TiPt intermetallic in P4/mmm, V_Pt^{0}, calculated in a cell of 32 atoms by r²SCAN → mean outward shift of the defect site's first shell of neighbours -0.027 Å, largest shift of a host atom 0.174 Å
tantalum niobium nitride Ta4Nb3N7 in P-6m2, C_N (site 4 of 4), 3.57% C doping by r2SCAN+D3(BJ)-ATM (remark: doubtful) → net spin moment of the cell 0.001 μB, largest spin moment on one atom 0.000 μB